First-principles data

Crystal  Symmetry  System  Method  Remark  Result
Ru2IrSi3  P4/mmm  (101) face, 5.6 Å film  DFT-HSE06  doubtful: it includes the strain energy of another functional's geometry  E_surf 1.95 J m-2
CaAgAsO4  I-4  (100) surface, 11.1 Å film  DFT-r2SCAN  doubtful: it includes the strain energy of another functional's geometry  E_surf 0.51 J m-2
MoIr8  -  thin film exposing the (100) face, about 8 Å thick ({110} on the underlying cubic axes), with Pt for the outermost Ir  DFT-HSE06  -  calculated band gap 0.00 eV
Pt2Pd3Cu  P4/mmm  -  DFT-HSE06  -  density of states within about 0.2 eV of the Fermi energy 0.889 states/eV per atom